We ran transition-state theory on r²SCAN+rVV10 on one Ne atom in a-SiO2 with OH:Si = 1:6 (Si36O75H6 cell) (remark: not checked against measurements; the glass is a bond-switching model; uncertain by an order of magnitude or more; a real film may be far more permeable; in some cells the top is approximate, as no saddle converged) and found that its log10 of the permeability in mol/(m s Pa) (dilute gas, 25 °C, median over 5 cells) is -19.0, its log10 of the permeability in mol/(m s Pa) (dilute gas, 200 °C, median over 5 cells) is -17.1 and its log10 of the permeability in mol/(m s Pa) (dilute gas, 400 °C, median over 5 cells) is -16.1.
We ran r²SCAN+rVV10 on a lone Rh atom on free-standing defective graphene with a two-atom vacancy (remark: this method missed its lab check) and found that its binding energy (at its deepest site, against the free atom, positive if bound) is 6.88 eV, its energy relative to the free atom (at the transition state for passing through) is -6.18 eV, its energy relative to bulk Rh (at its deepest site) is -1.09 eV, its energy relative to bulk Rh (at the transition state for passing through) is -0.39 eV, its energy relative to an adatom on the pristine sheet (at its deepest site) is -5.49 eV and its energy relative to an adatom on the pristine sheet (at the transition state for passing through) is -4.79 eV.
When gas-phase ligand exchange between MoF6 and SiH(CH3)3 to form MoHF5 and SiF(CH3)3 is calculated with PW6B95-D3(BJ)//ωB97X-D3(BJ) (remark: not checked against measurements; part of the path wasn't followed, so the barrier may be higher), the activation enthalpy at 298 K (from separated reactants, singlet path) is 47.0 kJ/mol.
When WOF4 + SiH2Cl2 → W(SiH2ClO)ClF4 (addition, gas phase) is calculated with r²SCAN-D4//ωB97X-D3(BJ) (remark: not checked against measurements), the activation enthalpy at 298 K (from separated reactants, singlet path) is 64.3 kJ/mol.
We ran r²SCAN + T-matrix and Boltzmann transport on Au on C's site in 4H-SiC (P63mc) (4H polytype, hexagonal (h) C site, charge +1, no free-carrier scattering, 1e20 defects/cm³, averaged over directions) (remark: this method missed its lab check on dopants that give free carriers; the defect's scattering is probably a little low) and found that its lattice thermal conductivity at 200 K is 91.0 W/(m K), its lattice thermal conductivity at 400 K is 69.8 W/(m K) and its lattice thermal conductivity at 600 K is 57.0 W/(m K).
We ran r²SCAN+rVV10 on the reaction HfCpCl3 → HfCl3* + C5H5* (HfCpCl3 = trichloro(cyclopentadienyl)hafnium) on bare (001) face of TiSi2 in the C54 structure (Strukturbericht notation) (in-plane cell area 1.57 nm²) (remark: other bonds change too; the slab has a lower form) and found that its Hf-C distance at the transition state (a bond that the reaction breaks, shortest of 5) is 2.75 Å, its Hf-C distance at the transition state (a bond that the reaction breaks, longest of 5) is 4.76 Å and its lower bound on the transition state's imaginary frequency is 89 cm-1.
We ran ωB97M-V//ωB97X-D3(BJ) on the IrOI⁻ + I dissociation channel of electron attachment to an isolated IrOI2 molecule (remark: not checked against measurements; includes a large, rough spin-orbit shift; a ground state's spin is unsure) and found that its thermochemical threshold energy at 0 K is -0.65 eV.
We ran r²SCAN+rVV10 on wurtzite ZnO doped with 16.7% Mg on the cation sites ((0001) film, biaxial strain ε = -1%, one quasi-random cation arrangement in a Zn40Mg8O48 cell) and found that its effective coordination number of Zn is 4.0, its mean bond length of Zn is 1.962 Å, its effective coordination number of Mg is 4.0, its mean bond length of Mg is 1.951 Å, its effective coordination number of O is 4.0 and its mean bond length of O is 1.960 Å.
We ran B2GP-PLYP-D3(BJ)//ωB97X-D3(BJ) on the gas-phase dissociative ionization e⁻ + RuCl3Br → RuCl3 + Br⁺ + 2 e⁻ (remark: not checked against measurements; a ground state's spin is unsure) and found that its thermochemical threshold energy at 0 K is 13.90 eV.
When a C atom (bonded to 3 H and Pt; 6.3 Å above the adsorbate-free surface's top heavy atom) of intact adsorbed Pt(MeCp)Me3 on pristine CoSi2(111) terminated by a complete Si–Co–Si triple layer (0.91 nm⁻² coverage) is calculated with PBEsol ΔSCF on r²SCAN+rVV10 geometries (remark: its lab check passed, but had no case like this; a charge-transfer final state, so the main line may lie higher), the core-level C 1s binding energy (from the Fermi level, calibrated to one measured line) is 284.25 eV.
When the reaction CH2C(C)CH2* → CH2CCH2* + C* on Al-terminated θ-CuAl2(001) is calculated with rev-vdW-DF2 (remark: not checked against measurements; the surface itself rearranges), the reaction energy (each species adsorbed separately) is 0.61 eV.
We ran r2SCAN meta-GGA on wurtzite AlN with Mg on 8.33% of the cation sites and Ti on 8.33% of the cation sites ((0001) film at +3% biaxial strain, one quasi-random Al40Mg4Ti4N48 cell, single domain) (remark: the same calculation in r2SCAN+rVV10 missed its lab check) and found that its piezoelectric constant d33,f of a clamped film (along its normal) is 11.74 pm/V.
When a complex of a vacancy on the In sublattice and substitutional Si on the Ga site in IGZO (InGaZnO4) (P2/m, monoclinic) (Ga/Zn row ordering, q = -2, In site with 6 In–O bonds of 2.15–2.21 Å) is calculated with r2SCAN meta-GGA, the Bader charge of Zn (one atom 4.4 Å from the defect's centre) is 1.33 e and the Bader charge of Ga (one atom 4.4 Å from the defect's centre) is 1.92 e.
We ran rev-vdW-DF2 on In_Al in Al3Sc(111) (Al/Sc-terminated, site depth 4.9 Å) (remark: this method missed its lab check on pure metals) and found that its substitution energy (In taken from gaseous InH3 minus 3/2 H2, Al returned to solid Al) is -1.70 eV.
When substitutional Mn on the Al site in wurtzite aluminum nitride (P6_3mc, hexagonal) (charge state -1, 5 unpaired electrons) is calculated with HSE06 hybrid DFT, the on-site force constant of Mn (softest direction) is 12.8 eV/Å², the on-site force constant of Mn (intermediate direction) is 13.8 eV/Å² and the on-site force constant of Mn (stiffest direction) is 13.8 eV/Å².
When the Cl_N substitutional defect in the TiN(001)/m-ZrO2(010)/TiN(001) heterostructure with 5.5 O/nm² in excess (in the interfacial atomic layer of the electrode at interface 1, 5 Ti nearest neighbours, areal density 9.2×10¹³ cm⁻²) is calculated with r2SCAN meta-GGA (remark: one site in one model; includes a wider rearrangement of the stack; not checked against measurements), the formation energy at the electrode's Fermi level (against Cl2 molecules and N2 molecules) is 1.12 eV.
We ran DD-RSH-CAM on Ru at an interstitial site in ferroelectric lithium niobate (remark: a lower state may be missing; less sure for a partly filled d or f shell; the guest may have taken a host atom's site; this method missed its lab check) and found that its transition level above valence band (+5/+4) is 2.47 eV, its transition level below conduction band (+5/+4) is 3.82 eV, its transition level above valence band (+4/+3) is 3.31 eV, its transition level below conduction band (+4/+3) is 2.98 eV, its transition level above valence band (+3/+2) is 3.77 eV and its transition level below conduction band (+3/+2) is 2.52 eV.
We ran ωB97M-V/SMD//B3LYP-D4 on Y–O bond scission in Y(OH)2(H2O)-OY(OH)2(H2O), a molecular model of Y2O3, via acidic hydrolysis with H3O⁺ in water (extra explicit H2O: 3, etchant: 1 mol/L, reaction type: hydrolysis) (remark: this method missed its lab check; the change with temperature is unreliable; the metal has fewer neighbors than in many solids, so may react far more easily than its film; the metal may hold too few waters; ωB97M-V's barriers on metals are below measured ones; forms with a further bridge, which can be much lower, were left out) and found that its Gibbs energy barrier at 80 °C (largest rise from the reactants or any minimum reached first) is 57.1 kJ/mol, its log10 of the Eyring rate per bond in s⁻¹ (80 °C, 1 mol/L of etchant) is 4.4, its Gibbs energy barrier at 160 °C (largest rise from the reactants or any minimum reached first) is 60.8 kJ/mol and its log10 of the Eyring rate per bond in s⁻¹ (160 °C, 1 mol/L of etchant) is 5.6.
We ran B3LYP-D4/C-PCM with no outer waters on [ReO3Cl(H2O)2] in water (distorted octahedral structure, 2S + 1 = 1) and found that its O-H bond length of the most positive H is 0.973 Å, its zero-point energy is 160.3 kJ/mol and its coordination number of Re is 6.
We ran DFT (PBEsol) on the La-Ti-Bi compound La3TiBi5 (P6_3/mcm, hexagonal) (r²SCAN geometry) (remark: without dispersion, so weakly bound layers or chains may lie too far apart) and found that its mean Fermi velocity is 6.20 ×10⁵ m/s.
We ran RPBE on Cu6 cluster adsorbed on the bare WC(0001) surface with W termination (lowest-energy isomer identified, without surface reaction) (remark: the same calculation in r2SCAN+rVV10 missed its lab check; a larger cell may hold a lower, longer shape) and found that its binding energy per atom against isolated adatoms (positive if bound) is 0.17 eV, its energy to detach one atom as an isolated adatom is 0.19 eV, its energy per atom relative to the bulk metal is -0.04 eV, its binding energy per atom against free atoms (positive if bound) is 3.08 eV, its energy to split into adsorbed clusters of 4 and 2 atoms is 0.49 eV and its energy to split into adsorbed clusters of 3 and 3 atoms is 0.37 eV.
When the reactant complex of the gas-phase reaction HfCp2Cl2 + Si(OH)(NH2)3 → Hf(OSi(NH2)3)CpCl2 + CpH (singlet; second reactant: a molecular model of a silanol on nitride; surface modeled: silicon nitride) is calculated with PBE0-D3(BJ)//ωB97X-D3(BJ) (remark: not checked against measurements), the enthalpy at 298 K relative to the separated reactants is -38.6 kJ/mol.
When a pair of neutral Y and Sb atoms in vacuum (spin-polarized (unrestricted), lowest state found) is calculated with scalar-relativistic CCSD(T) (remark: less sure, as one determinant describes the pair poorly; unlike r2SCAN's), the net number of unpaired spins (1.6 Å apart) is 0.00.
We ran ωB97X-D3(BJ) on the gas-phase protonolysis TS for AlF3 + HCl → AlClF2 + HF (singlet PES) and found that its magnitude of the imaginary frequency is 662 cm-1 and its total Hirshfeld charge on the first reactant's atoms is -0.12 e.